When monoclinic TiS3 in #11 is calculated with PBEsol+DMFT, the largest lasting moment of a d shell in the paramagnet is 0.044 μB and the largest instantaneous moment of a d shell is 1.487 μB.
We ran PBEsol+DMFT on LaNiO3 in R-3c and found that its largest lasting moment of a d shell in the paramagnet is 0.541 μB, its largest instantaneous moment of a d shell is 1.343 μB and its mass enhancement of the quasiparticles is 2.617.
We ran PBEsol+DMFT on trigonal CaRh2S6 in #162 and found that its largest lasting moment of a d shell in the paramagnet is 0.031 μB, its largest instantaneous moment of a d shell is 1.233 μB and its mass enhancement of the quasiparticles is 1.027.
When tetragonal MnCo2Ga3 in #123 is calculated with PBEsol+DMFT, the largest lasting moment of a d shell in the paramagnet is 2.380 μB and the largest instantaneous moment of a d shell is 2.858 μB.
When orthorhombic Pb3ZrTiRuO9 in #38 is calculated with PBEsol+DMFT, the largest lasting moment of a d shell in the paramagnet is 1.508 μB and the largest instantaneous moment of a d shell is 1.955 μB.
We ran PBEsol+DMFT on MnFe3Pt12 in Im-3m (remark: not the ground state) and found that its largest lasting moment of a d shell in the paramagnet is 3.980 μB and its largest instantaneous moment of a d shell is 4.081 μB.
When cubic MnZnGa4O8 in #216 (-2% equibiaxial strain in (111)) is calculated with PBEsol+DMFT, the largest lasting moment of a d shell in the paramagnet is 4.821 μB and the largest instantaneous moment of a d shell is 4.840 μB.
We ran PBEsol+DMFT on tetragonal Ir5CoAl4 in #123 and found that its largest lasting moment of a d shell in the paramagnet is 1.825 μB and its largest instantaneous moment of a d shell is 2.012 μB.
When NbSnS2Se2 in C2/m (+4.5% shear strain between [010] and [001]) is calculated with PBEsol+DMFT, the largest lasting moment of a d shell in the paramagnet is 0.205 μB, the largest instantaneous moment of a d shell is 1.683 μB and the mass enhancement of the quasiparticles is 1.138.
We ran PBEsol+DMFT on FePt2Zn in P4/mmm (+2.4% biaxial strain in the (001) plane) and found that its largest lasting moment of a d shell in the paramagnet is 2.783 μB and its largest instantaneous moment of a d shell is 2.942 μB.
We ran PBEsol+DMFT on monoclinic Rb2Li2RhO4 in #12 and found that its largest lasting moment of a d shell in the paramagnet is 0.761 μB and its largest instantaneous moment of a d shell is 1.418 μB.
When monoclinic Co4NiPt3 in #8 (at the lattice parameters of Co4PdPt3) is calculated with PBEsol+DMFT, the largest lasting moment of a d shell in the paramagnet is 1.409 μB, the largest instantaneous moment of a d shell is 1.836 μB and the mass enhancement of the quasiparticles is 2.918.
We ran PBEsol+DMFT on tetragonal Sn2CrTe2F2 in #115 (+3% equibiaxial strain in (001)) (remark: not the ground state) and found that its largest lasting moment of a d shell in the paramagnet is 4.379 μB and its largest instantaneous moment of a d shell is 4.466 μB.
We ran PBEsol+DMFT on tetragonal Ta4FeZn in #123 and found that its largest lasting moment of a d shell in the paramagnet is 0.329 μB, its largest instantaneous moment of a d shell is 1.727 μB and its mass enhancement of the quasiparticles is 1.104.
We ran PBEsol+DMFT on Ni2SSe2 in R-3m (at 6 GPa) and found that its largest lasting moment of a d shell in the paramagnet is 0.144 μB, its largest instantaneous moment of a d shell is 1.081 μB and its mass enhancement of the quasiparticles is 1.295.
When tetragonal YFe2GeP in #107 (uniaxially strained by -2.4% along [110]) is calculated with PBEsol+DMFT, the largest lasting moment of a d shell in the paramagnet is 0.239 μB, the largest instantaneous moment of a d shell is 1.691 μB and the mass enhancement of the quasiparticles is 1.317.